DFT results

crystal	space group	method	⟨d_NN⟩ (Zr site, 4-fold coordination) [Å]
Ag2HgZrSTe3	Cm	DFT (r2SCAN)	2.688
In2ZnZrN4	Pm	DFT (r2SCAN)	2.088